First-principles data

[SevenNet-0 (machine-learned potential)] triclinic KCsSb2SSe3 (No. 1), -2.25% biaxial strain in the (001) plane, other dimensions held: energy relative to the unstrained structure = 2.215 meV/atom, average in-plane normal stress (+ tensile, − compressive) = -0.423 GPa
[PET-OMat-S (machine-learned potential)] LaZnGa (Imm2): formation energy = -0.55 eV per atom